First-principles data

| Compound | Theory | Remark | Hirshfeld charge on Ta in the product [e] |
|---|---|---|---|
| the gas-phase oxidative addition TaHCp2 + H2O → TaH2Cp2(OH) | ωB97X-D3(BJ) | the path may end in a higher isomer of the product | 0.41 |